Calculated properties

1. orthorhombic NdNiO3: r2SCAN+U (remark: 4f moments left out) total magnetic moment per atom 0.2 μB per atom
2. ordered Mg0.4Cd0.2Zn0.4S (space group I-4m2): r²SCAN total magnetic moment per atom 0.0 μB per atom
3. NaAl2SnP3 (space group R3m): r2SCAN+rVV10 total magnetic moment per atom 0.0 μB per atom
4. ZnGeO3 (space group C2/c): r²SCAN total magnetic moment per atom 0.0 μB per atom
5. NiCu5Ge2 (space group P4/mmm): r²SCAN total magnetic moment per atom 0.0 μB per atom
6. Ba2Zr3Ir7Pt2Al5 (space group Amm2): r²SCAN total magnetic moment per atom 0.0 μB per atom
7. Ti17TaIr18 (space group P4/mmm): r²SCAN (remark: the magnetic order is undecided) total magnetic moment per atom 0.0 μB per atom
8. RbB4CN3 (space group Cmcm): r²SCAN total magnetic moment per atom 0.0 μB per atom
9. Tm16BiTe26 (space group C2/m): r2SCAN+rVV10 (remark: 4f moments left out) total magnetic moment per atom 0.0 μB per atom
10. Ni3Pd2Si5 (space group P21/c): r²SCAN total magnetic moment per atom 0.0 μB per atom
11. ordered Sr0.5Ca0.5Te0.5Se0.5 (space group P63mc): r2SCAN+rVV10 total magnetic moment per atom 0.0 μB per atom
12. Cu15Zn8InGe8S32 (space group P-4): r2SCANh total magnetic moment per atom 0.0 μB per atom